According to r2SCAN, Zr10Bi3Sb3 in P-62m has an antimony 5s occupation number per atom of 1.5, an occupied Sb 5s band center relative to the Fermi level of -10.45 eV, an antimony 5p occupation number per atom of 3.6 and an occupied Sb 5p band center relative to the Fermi level of -3.90 eV. According to r2SCAN, Al16La2Pt9 in Immm, #71 has an aluminum 3p occupation number per atom of 2.1 and an occupied Al 3p band center relative to the Fermi level of -4.07 eV. According to r2SCAN+U, LuNiO3Rb in Cmcm, #63 has a rubidium 4p occupation number per atom of 6.0, a centre of gravity of the occupied Rb 4p states with respect to the top of the valence band of -10.58 eV, a lutetium 5d occupation number per atom of 1.3, a centre of gravity of the occupied Lu 5d states with respect to the top of the valence band of -3.13 eV, a lutetium 4f occupation number per atom of 14 and a centre of gravity of the occupied Lu 4f states with respect to the top of the valence band of -2.15 eV. According to r2SCAN+rVV10, Ba2InSe5Zr in Cmc2_1, #36 has a selenium 4p occupation number per atom of 4.9 and an occupied Se 4p band center relative to the Fermi level of -3.77 eV. According to r2SCAN+rVV10, C11H9N3O2S in P2_1, #4 has a nitrogen 2p occupation number per atom of 2.8, a centre of gravity of the occupied N 2p states with respect to the top of the valence band of -6.42 eV, a sulfur 3p occupation number per atom of 3.7 and a centre of gravity of the occupied S 3p states with respect to the top of the valence band of -3.91 eV. According to r2SCAN+rVV10, CsInH in R-3m has a hydrogen 1s occupation number per atom of 1.3 and an occupied H 1s band center relative to the Fermi level of -4.00 eV. According to r2SCAN, SrAlGe in P63/mmc has an aluminum 3p occupation number per atom of 2.4, an occupied Al 3p band center relative to the Fermi level of -3.21 eV, a germanium 4s occupation number per atom of 1.3, an occupied Ge 4s band center relative to the Fermi level of -9.20 eV, a germanium 4p occupation number per atom of 3.5 and an occupied Ge 4p band center relative to the Fermi level of -2.89 eV. At the r2SCAN level, AgHf2O8Te in Cmmm, #65 shows a silver 4d occupation number per atom of 9.4, a centre of gravity of the occupied Ag 4d states with respect to the top of the valence band of -2.97 eV, a hafnium 5d occupation number per atom of 1.7, a centre of gravity of the occupied Hf 5d states with respect to the top of the valence band of -4.21 eV, a tellurium 5s occupation number per atom of 0.7 and a centre of gravity of the occupied Te 5s states with respect to the top of the valence band of -10.41 eV. According to r2SCAN+U, LiGdUF8 in I-4 has a gadolinium 5d occupation number per atom of 0.9, a centre of gravity of the occupied Gd 5d states with respect to the top of the valence band of -5.25 eV, a gadolinium 4f occupation number per atom of 7.1, a centre of gravity of the occupied Gd 4f states with respect to the top of the valence band of -3.55 eV, a uranium 6d occupation number per atom of 1.1 and a centre of gravity of the occupied U 6d states with respect to the top of the valence band of -5.60 eV. According to r2SCAN, InSc2Y in P4/mmm, #123 has an yttrium 4d occupation number per atom of 2.3, an occupied Y 4d band center relative to the Fermi level of -1.33 eV, a scandium 3d occupation number per atom of 1.8, an occupied Sc 3d band center relative to the Fermi level of -1.00 eV, an indium 5s occupation number per atom of 1.2 and an occupied In 5s band center relative to the Fermi level of -5.80 eV. According to r2SCAN+U, CuSnF6 in C2/c has a copper 3d occupation number per atom of 9.0, a centre of gravity of the occupied Cu 3d states with respect to the top of the valence band of -2.77 eV, a tin 5s occupation number per atom of 0.5, a centre of gravity of the occupied Sn 5s states with respect to the top of the valence band of -6.88 eV, a tin 5p occupation number per atom of 0.6 and a centre of gravity of the occupied Sn 5p states with respect to the top of the valence band of -4.29 eV. At the r2SCAN level, A15 PtV3 in Pm-3n, #223 shows a vanadium 3d occupation number per atom of 3.9, an occupied V 3d band center relative to the Fermi level of -1.84 eV, a platinum 5d occupation number per atom of 8.7 and an occupied Pt 5d band center relative to the Fermi level of -4.84 eV. According to r2SCAN, CsNbO8P2 in P2_1/c, #14 has a cesium 5p occupation number per atom of 6.0, a centre of gravity of the occupied Cs 5p states with respect to the top of the valence band of -5.29 eV, a niobium 4d occupation number per atom of 2.6, a centre of gravity of the occupied Nb 4d states with respect to the top of the valence band of -3.44 eV, a phosphorus 3p occupation number per atom of 1.1 and a centre of gravity of the occupied P 3p states with respect to the top of the valence band of -5.14 eV. At the r2SCAN level, AlAu3La in P6_3/mmc, #194 shows a lanthanum 5d occupation number per atom of 2.1, an occupied La 5d band center relative to the Fermi level of -3.03 eV, a lanthanum 4f occupation number per atom of 0.2, an occupied La 4f band center relative to the Fermi level of -2.73 eV, a gold 5d occupation number per atom of 9.6 and an occupied Au 5d band center relative to the Fermi level of -5.06 eV. According to r2SCAN, InIr2La6 in C2/m, #12 has an indium 5s occupation number per atom of 1.3, an occupied In 5s band center relative to the Fermi level of -5.20 eV, an indium 5p occupation number per atom of 2.2 and an occupied In 5p band center relative to the Fermi level of -1.11 eV. At the r2SCAN level, AuBa6NiPd2 in R3, #146 shows a gold 5d occupation number per atom of 9.9 and an occupied Au 5d band center relative to the Fermi level of -4.70 eV. At the r2SCAN level, ordered ZnSe0.75S0.25 in P-43m, #215 shows a zinc 3d occupation number per atom of 10, a centre of gravity of the occupied Zn 3d states with respect to the top of the valence band of -6.36 eV, a selenium 4p occupation number per atom of 5.2, a centre of gravity of the occupied Se 4p states with respect to the top of the valence band of -2.41 eV, a sulfur 3p occupation number per atom of 5.2 and a centre of gravity of the occupied S 3p states with respect to the top of the valence band of -2.89 eV. At the r2SCAN level, Rh5InGa4 in P4/mmm shows a gallium 4s occupation number per atom of 1.0, an occupied Ga 4s band center relative to the Fermi level of -8.12 eV, a gallium 4p occupation number per atom of 2.0 and an occupied Ga 4p band center relative to the Fermi level of -4.73 eV. According to r2SCAN, Cu3InSr4 in Pmm2, #25 has a copper 3d occupation number per atom of 9.9, an occupied Cu 3d band center relative to the Fermi level of -2.87 eV, an indium 5s occupation number per atom of 1.7, an occupied In 5s band center relative to the Fermi level of -5.44 eV, an indium 5p occupation number per atom of 3.1 and an occupied In 5p band center relative to the Fermi level of -1.57 eV. According to r2SCAN, filled skutterudite Co4LaP12 has a phosphorus 3p occupation number per atom of 3.4 and an occupied P 3p band center relative to the Fermi level of -5.36 eV. According to r2SCAN, Al3Ge2La3Ni in P-62m, #189 has a lanthanum 5d occupation number per atom of 2.3, an occupied La 5d band center relative to the Fermi level of -2.34 eV, a lanthanum 4f occupation number per atom of 0.2, an occupied La 4f band center relative to the Fermi level of -1.68 eV, a nickel 3d occupation number per atom of 8.8 and an occupied Ni 3d band center relative to the Fermi level of -2.08 eV. At the r2SCAN+rVV10 level, C8H7Cl4N2O2 in P2_1/m, #11 shows a nitrogen 2p occupation number per atom of 3.9, an occupied N 2p band center relative to the Fermi level of -6.96 eV, a chlorine 3p occupation number per atom of 5.0 and an occupied Cl 3p band center relative to the Fermi level of -4.49 eV. According to r2SCAN, bismuth indate in C2/c, #15 has an indium 5p occupation number per atom of 0.7, a centre of gravity of the occupied In 5p states with respect to the top of the valence band of -3.19 eV, an oxygen 2p occupation number per atom of 5.0 and a centre of gravity of the occupied O 2p states with respect to the top of the valence band of -2.04 eV. According to r2SCAN, PdPu2S4Tl in Cmcm, #63 has a thallium 6s occupation number per atom of 1.9, an occupied Tl 6s band center relative to the Fermi level of -4.70 eV, a thallium 6p occupation number per atom of 0.8, a palladium 4d occupation number per atom of 9.1, an occupied Pd 4d band center relative to the Fermi level of -2.61 eV and a plutonium 6d occupation number per atom of 2.1. According to r2SCAN+rVV10, Ga3I6Na2Tl in C2/m, #12 has a thallium 6s occupation number per atom of 2.0, a centre of gravity of the occupied Tl 6s states with respect to the top of the valence band of -4.56 eV, a thallium 6p occupation number per atom of 1.0, a gallium 4s occupation number per atom of 2.0, a centre of gravity of the occupied Ga 4s states with respect to the top of the valence band of -3.73 eV and a gallium 4p occupation number per atom of 1.1. According to r2SCAN, Au3Ba4Ge in Pmm2, #25 has a germanium 4p occupation number per atom of 3.9 and an occupied Ge 4p band center relative to the Fermi level of -1.44 eV. At the r2SCAN level, Ti2MoTc3 in P4/mmm shows a titanium 3d occupation number per atom of 2.8, an occupied Ti 3d band center relative to the Fermi level of -1.91 eV, a molybdenum 4d occupation number per atom of 5.1, an occupied Mo 4d band center relative to the Fermi level of -3.21 eV, a technetium 4d occupation number per atom of 6.2 and an occupied Tc 4d band center relative to the Fermi level of -2.33 eV. According to r2SCAN, Mo9NiSi6 in I-42m, #121 has a molybdenum 4d occupation number per atom of 5.4, an occupied Mo 4d band center relative to the Fermi level of -3.01 eV, a nickel 3d occupation number per atom of 8.8, an occupied Ni 3d band center relative to the Fermi level of -2.53 eV, a silicon 3p occupation number per atom of 2.7 and an occupied Si 3p band center relative to the Fermi level of -4.47 eV. At the r2SCAN level, AgAu2In in Pmmn, #59 shows a gold 5d occupation number per atom of 9.7, an occupied Au 5d band center relative to the Fermi level of -4.72 eV, a silver 4d occupation number per atom of 9.8, an occupied Ag 4d band center relative to the Fermi level of -4.89 eV, an indium 5s occupation number per atom of 1.4 and an occupied In 5s band center relative to the Fermi level of -6.14 eV. According to r2SCAN+U, KN3O11Pu in C2/c, #15 has a potassium 3p occupation number per atom of 6.0, a centre of gravity of the occupied K 3p states with respect to the top of the valence band of -10.69 eV, a plutonium 6d occupation number per atom of 1.5, a centre of gravity of the occupied Pu 6d states with respect to the top of the valence band of -3.89 eV, a plutonium 5f occupation number per atom of 4.9 and a centre of gravity of the occupied Pu 5f states with respect to the top of the valence band of -1.53 eV. At the r2SCAN+rVV10 level, C7H15ClN2O in P2_1, #4 shows a nitrogen 2p occupation number per atom of 3.0, a centre of gravity of the occupied N 2p states with respect to the top of the valence band of -3.73 eV, a chlorine 3p occupation number per atom of 5.7 and a centre of gravity of the occupied Cl 3p states with respect to the top of the valence band of -0.23 eV. According to r2SCAN, BiSc6Se4 in Cmcm, #63 has a bismuth 6s occupation number per atom of 1.6, an occupied Bi 6s band center relative to the Fermi level of -11.68 eV, a bismuth 6p occupation number per atom of 4.0, an occupied Bi 6p band center relative to the Fermi level of -3.24 eV, a scandium 3d occupation number per atom of 2.0 and an occupied Sc 3d band center relative to the Fermi level of -2.47 eV.